orthorhombic Cs₂ZrPAs (Immm, #71), (010) face, 5.3 Å film / RPBE / density of states within about 0.2 eV of the Fermi level: 1.023 states/eV per atom
monoclinic Hf₂ZrS₆ (C2/m, #12) / SevenNet-l3i5+D3(BJ) (machine-learned potential) / lowest optical phonon at the zone centre (negative if imaginary): 52.97 cm⁻¹
B11 TiCu / DFT (PBE) / density of states within about 0.2 eV of the Fermi level: 0.596 states/eV per atom / mean Fermi velocity: 3.818 10⁵ m/s
W2Mo (Fmmm), (010) surface, 11.1 Å film / DFT (PBEsol) / surface energy: 3.41 J/m²
monoclinic YInGa₄Al₂N₈ (Cm, #8) / MACE-MPA-0+D3(BJ) (machine-learned potential) / transverse speed of sound in a polycrystal: 3.606 km/s / elastic Debye temperature: 520.0 K
monoclinic ordered Mg₀.₄Hg₀.₄Zn₀.₂Te (Cm, #8), (010) face, 9.0 Å film / r2SCAN meta-GGA (remark: doubtful: it includes the strain energy of another functional's geometry) / surface energy: 0.26 J/m²
orthorhombic ordered BaZr₀.₅Ti₀.₅O₃ (Amm2, #38), Ga_Ti, 1 in 4 / SevenNet-0 (machine-learned potential) / substitution energy: 5.37 eV
TiNbSi4 (Amm2) / DFT (PBE) / density of states within about 0.2 eV of the Fermi level: 0.438 states/eV per atom
PdSn, thin (100)-oriented layer, about 9 Å thick / DFT (PBE) / work function: 4.26 eV
cubic CaScPt₄ (F-43m, #216), Sc_Ca[0], 24-atom cell, from the pure elements / PET-MAD-S 1.6 (machine-learned potential) / defect formation energy: -0.62 eV
trigonal Ti₈V₂C₃N₃ (P3m1, #156) / PET-OMAD-S (machine-learned potential) / energy of formation: -1.06 eV per atom
monoclinic BeHgZn₂Te₄ (Pm, #6), V_Be[0], 32-atom cell / DFT (PBEsol) / mean outward shift of the defect site's first shell of neighbours: -0.021 Å / largest shift of a host atom: 0.161 Å
chromium gallium carbide MAX phase (P6₃/mmc, #194), (11-20) face, 5.7 Å film / DFT (PBEsol) (remark: doubtful) / density of states within about 0.2 eV of the Fermi level: 1.351 states/eV per atom
α-nickel(II) sulfide, (10-10) face, 8.8 Å film / DFT (PBEsol) / density of states within about 0.2 eV of the Fermi level: 0.698 states/eV per atom
monoclinic ordered Sn₀.₅Ge₀.₅SSe (Pm, #6), 2D form, 3 layers / HSE06 hybrid DFT / calculated band gap: 0.59 eV
monoclinic Ta₂WMo₂ (Cm, #8) / EAM (force field) / shear modulus (Hill average): 103.8 GPa / Young's modulus (Hill average): 273.3 GPa
trigonal Cd₆S₃TeSe₂ (P31m, #157), (10-10) face, 6.5 Å film / r2SCAN meta-GGA (remark: doubtful: it includes the strain energy of another functional's geometry) / surface energy: 0.36 J/m²
cubic Pd₁₂In₃Pb (Im-3m, #229) / DFT-LDA (remark: doubtful) / density of states within about 0.4 eV of the Fermi level: 0.601 states/eV per atom
HfO2 (Pbca), (001) surface, 5.0 Å film / HSE06@PBE / ionization potential: 8.49 eV
trigonal ordered CdS₀.₅Se₀.₅ (P3m1, #156), (11-20) face, 4.3 Å film / PET-OMAD-S (machine-learned potential) / surface energy: 0.30 J/m²
cubic LiCa₂Mg (Fm-3m, #225), Sr_Ca, 1 in 16 / DFT (PBE) / density of states within about 0.4 eV of the Fermi level: 0.924 states/eV per atom
monoclinic ZrSnSe₄ (P2/m, #10) / PBE+D3(BJ) (remark: without LO-TO splitting) / top optical phonon: 244 cm⁻¹
cubic BeCo₂Si (Fm-3m, #225), (110) face, 7.5 Å film / DFT (PBEsol) / mean distance to the nearest neighbour: 2.267 Å / distance between the film's outermost nuclei: 5.781 Å / shortest distance between two atoms: 2.238 Å
cubic palladium ditelluride (Pa-3, #205) / DFT (PBEsol) / lattice constant a: 6.576 Å / density: 8.448 g/cm³ / mean distance to the nearest neighbour: 2.716 Å / shortest distance between two atoms: 2.716 Å [experimental value: PdTe2 (CdI2 type, P-3m1): density = 8.29 g/cm³ (polycrystal)]
In6Al2As5PSb2 (Imm2) / r2SCAN meta-GGA / volume: 28.3 Å³ per atom
cubic RhAl₃ (Pm-3m, #221), (111) face, 13.3 Å film / DFT-LDA / calculated band gap: 0.00 eV
hexagonal WSeTe (P6₃mc, #186), 2D form, 2 layers / DFT (PBE) (remark: doubtful) / ionization potential: 5.28 eV
tetragonal FeCoNi (I4mm, #107), Al_Co, 1 in 9 / DFT (PBEsol) / substitution energy: -1.27 eV
rhombohedral ordered Ge₂Sn₀.₅Si₀.₅N₄ (R3m, #160) / rVV10 / hole mass (harmonic mean over directions): 0.735 m_e / energy of mixing from Ge2SiN4 and Ge2SnN4 in the R3m structure: 47.8 meV/atom
wurtzite GaAs (P63mc), (11-20) surface, 10.2 Å film / r²SCAN+D4 / ionization potential: 5.35 eV [experimental value: GaAs (F-43m): ionisation energy = 5.56 eV]
W₆PS₅Se₆, 2D form, middle pair / DFT (PBE) (remark: doubtful: the moment doesn't fit the electron count, so bands are partly filled on this k-mesh) / calculated widest gap near the Fermi level: 1.267 eV / calculated gap between filled and empty levels: 0.000 eV
orthorhombic ZrGe₂O₆ (C222, #21) / DFT (PBEsol) / density: 3.170 g/cm³ / mean distance to the nearest neighbour: 1.764 Å / lattice constant a: 5.452 Å / lattice constant b: 10.23 Å / lattice constant c: 6.243 Å / mean distance from Ge to its 4 nearest neighbours: 1.744 Å